Computed values

PbGeSe2 (P21/m)
functional: r2SCAN+rVV10
maximum zone-centre vibrational frequency of the computational cell: 172.8 cm⁻¹

zinc-blende GaSb
functional: PET-MAD-S 1.6+D3(BJ) (machine-learned potential)
maximum zone-centre vibrational frequency of the computational cell: 226.6 cm⁻¹

SiGe₇ (P-43m, no. 215)
functional: GGA-PBE
remark: doubtful
maximum zone-centre vibrational frequency of the computational cell: 343.1 cm⁻¹

Ca₆Ge₂SO (Fm-3m, no. 225)
functional: LDA
maximum zone-centre vibrational frequency of the computational cell: 395.0 cm⁻¹

Ag₂BrCl (P4/mmm, no. 123)
functional: GGA-PBEsol
maximum zone-centre vibrational frequency of the computational cell: 161.7 cm⁻¹
enthalpy of mixing ΔH_mix from the Fm-3m end members AgCl and AgBr: 5.818 meV atom⁻¹

In₄Sn₃Pb (I-42m, no. 121)
functional: MACE-MPA-0 (machine-learned potential)
maximum zone-centre vibrational frequency of the computational cell: 124.3 cm⁻¹
enthalpy of mixing ΔH_mix from the I-4m2 end members InSn and InPb: -0.584 meV atom⁻¹

InGaAl₂AsSb₃ (Pm, no. 6)
functional: r²SCAN
maximum zone-centre vibrational frequency of the computational cell: 322.2 cm⁻¹
enthalpy of mixing ΔH_mix from the Pm end members Ga₂Al₂AsSb₃ and In₂Al₂AsSb₃: 6.485 meV atom⁻¹

SiGe₃C₄ (P-43m, no. 215)
functional: GGA-PBE
maximum zone-centre vibrational frequency of the computational cell: 758.7 cm⁻¹
enthalpy of mixing ΔH_mix from the F-43m end members SiC and GeC: 6.031 meV atom⁻¹